Simulation summary

r2SCAN run on cubic La₂O₃, P interstitial (Pᵢ) finished: QTAIM charge of the P atom with the defect in the +5 charge state = 3.88 e, QTAIM charge of the P atom with the defect in the +3 charge state = 2.31 e, QTAIM charge of the P atom with the defect in the +1 charge state = 0.87 e, QTAIM charge of the P atom with the defect in the -1 charge state = -0.50 e, QTAIM charge of the P atom with the defect in the -3 charge state = -1.62 e
r2SCAN run on MgZnO2 (Pmc21), P on Zn's site, an ordered alloy finished: QTAIM charge of the P atom with the defect in the +3 charge state = 3.88 e, QTAIM charge of the P atom with the defect in the +1 charge state = 2.31 e